Calculated properties

CsRh(SO4)2 [P-3, No. 147] was studied in HSE, where its calculated E_g (direct) equals 4.01 eV and its calculated E_g (with SOC) equals 3.98 eV.
Within HSE, rocksalt manganous oxide is found to have a calculated E_g (direct) of 3.56 eV.
NaCaMnBr5 [C2/c, No. 15] was studied in HSE, where its calculated E_g (direct) equals 4.97 eV.
Within HSE, Sr4Sn4O11 [P1, No. 1] is found to have a calculated E_g (direct) of 2.11 eV, a calculated E_g (with SOC) of 1.93 eV and a calculated smallest same-k valence-to-conduction gap with SOC of 2.11 eV.
Cu3B7O13Cl [F-43c] was studied in HSE, where its calculated E_g (direct) equals 3.57 eV.
Within HSE, CsRb2Pb2F7 [C2/m, No. 12] is found to have a calculated E_g (direct) of 4.73 eV, a calculated E_g (with SOC) of 3.85 eV and a calculated smallest same-k valence-to-conduction gap with SOC of 3.85 eV.
Within HSE, Ba2Ca2Bi2S [I4/mmm, No. 139] is found to have a calculated E_g (direct) of 0.99 eV, a calculated E_g (with SOC) of 0.43 eV and a calculated smallest same-k valence-to-conduction gap with SOC of 0.43 eV.
Within HSE, Sr2BiScO6 [R-3] is found to have a calculated E_g (direct) of 3.79 eV, a calculated E_g (with SOC) of 3.81 eV and a calculated smallest same-k valence-to-conduction gap with SOC of 3.83 eV.
C10H7ClN4O7 [P-1, No. 2] was studied in HSE, where its calculated E_g (direct) equals 3.77 eV and its calculated E_g (with SOC) equals 3.72 eV.
Within HSE, Na2TlAg3Cl6 [C2/m, No. 12] is found to have a calculated E_g (direct) of 3.95 eV, a calculated E_g (with SOC) of 3.38 eV and a calculated smallest same-k valence-to-conduction gap with SOC of 3.82 eV.
Within HSE, TbHoO2(CN2) [P3m1, No. 156] (remark: 4f levels left out) is found to have a calculated E_g (direct) of 5.18 eV.
Within HSE, BaAuCmSe3 [Cmcm, No. 63] is found to have a calculated E_g (direct) of 2.18 eV and a calculated E_g (with SOC) of 1.94 eV.
Within HSE, Na5H7Se4O18 [P-1] is found to have a calculated E_g (direct) of 5.72 eV and a calculated E_g (with SOC) of 5.72 eV.
CsNiCoCl6 [P312, No. 149] was studied in HSE, where its calculated E_g (direct) equals 3.28 eV.
SrMnTeO6 [P312, No. 149] was studied in HSE, where its calculated E_g (direct) equals 4.29 eV and its calculated E_g (with SOC) equals 4.25 eV.
CsBa2Fe2F11 [I4/mmm, No. 139] was studied in r²SCAN+U, where its calculated E_g (direct) equals 3.81 eV.
Within r²SCAN, Ba2PdH6 [Cmce, No. 64] is found to have a calculated E_g (direct) of 1.85 eV.
CmO(OH) [P2_1/m, No. 11] was studied in HSE, where its calculated E_g (direct) equals 4.49 eV and its calculated E_g (with SOC) equals 4.00 eV.
Within HSE, RbLa9Ir4O24 [I4/m, No. 87] is found to have a calculated E_g (direct) of 1.45 eV.
Within r²SCAN+rVV10, C6N4S2Cl2 [P2_1/c, No. 14] is found to have a calculated E_g (direct) of 1.29 eV.
Within HSE, Ca3Fe3(AsO4)4 [P21/c] is found to have a calculated E_g (direct) of 3.06 eV.
Within HSE, CsAg3Cl6 [P1, No. 1] is found to have a calculated E_g (direct) of 0.33 eV, a calculated E_g (with SOC) of 0.11 eV and a calculated smallest same-k valence-to-conduction gap with SOC of 0.31 eV.
Within HSE, Fr2NiI5 [I4mm] is found to have a calculated E_g (direct) of 0.55 eV.
Within HSE, Cs2SnS3 [C2/m, No. 12] is found to have a calculated E_g (direct) of 3.51 eV, a calculated E_g (with SOC) of 3.51 eV and a calculated smallest same-k valence-to-conduction gap with SOC of 3.51 eV.
Ag5Ni2F12 [C2/m, No. 12] was studied in HSE, where its calculated E_g (direct) equals 1.51 eV.
Within r²SCAN, Li2GeAs2 [P21/c] is found to have a calculated E_g (direct) of 1.04 eV.
Rb2SrMgH6 [Fm-3m, No. 225] was studied in HSE, where its calculated E_g (direct) equals 4.28 eV and its calculated E_g (with SOC) equals 3.94 eV.
Within r²SCAN+rVV10, Cs2RbRuCl6 [Fm-3m, No. 225] is found to have a calculated E_g (direct) of 0.69 eV.
Within HSE, C13H10N4 [Cc, No. 9] is found to have a calculated E_g (direct) of 1.98 eV and a calculated E_g (with SOC) of 1.99 eV.
C26H20MnN10O4S2 [P-1] was studied in HSE, where its calculated E_g (direct) equals 2.13 eV.
lanthanum magnesium borate [P2_1/c, No. 14] was studied in HSE, where its calculated E_g (direct) equals 7.81 eV and its calculated E_g (with SOC) equals 7.75 eV.
Within HSE, C24H40N2Si2 [P-1, No. 2] is found to have a calculated E_g (direct) of 4.38 eV and a calculated E_g (with SOC) of 4.25 eV.